Computed values

Formula	Symmetry	Case	Functional	Remark	me* [m_0]
1T-hafnium disulfide	P-3m1, #164	ultrathin sheet, 2 monolayers	optB86b-vdW	-	0.43
AlGa2InO6	R3, #146	-	PW91	-	0.23
Sc2TaNbO8	C222	-	PBE	doubtful	0.50
Sb4Se3Te3	C2/m, #12	ultrathin sheet, 1-layer slab	PBE+D3	-	0.11
GaInZnTe4	I-4, #82	-	rSCAN	doubtful	0.14
Sb4S3Se3	Pm, #6	-	PBE+D3(BJ)	-	0.42
FeLa2O2S2	C2/m, #12	-	PBEsol	doubtful: the gap is so narrow that the bands may be inverted	1.38
Li2AlGaO4	C2221	-	LDA	-	0.45
Al3Ga2P3As2	Imm2, #44	-	PBE	doubtful	0.38
Zn4Be2S3Se3	Cm, #8	-	PBEsol	-	0.18
Sn2SSe	Pmc2_1, #26	ultrathin sheet, 2 monolayers	rev-vdW-DF2	-	0.17
Li6MnCl8	Fm-3m	-	r2SCAN+rVV10	doubtful	3.38
yttrium niobate	P2/c, #13	-	PBE	-	1.80
2H-SnS2	P-3m1	sheet, 2 layers	PBE+D3(BJ)	-	0.39
In3Ga3Al2As8	Pm	-	PBE	doubtful: the gap is so narrow that the bands may be inverted	0.03
lithium aluminum disulfide	I-42d, #122	-	PBE	-	0.44
TiSiC2	P3m1, #156	-	PBEsol	doubtful	0.25
Al4GeO8	C2/m, #12	-	PBE	-	0.41
ScInN2	P4/mmm	-	PBEsol	-	0.11
MoW3S6Se2	Cm, #8	-	PBE+D3(BJ)	doubtful	0.55
Ba2SO5	C2/m, #12	-	PBE	-	0.51
Hf2Se3S	Cm, #8	-	r2SCAN+rVV10	doubtful	0.47
Cd3Mg5S5Se3	Cm	-	PBE	-	0.20
antifluorite rubidium sulfide	Fm-3m, #225	-	PBE	-	0.34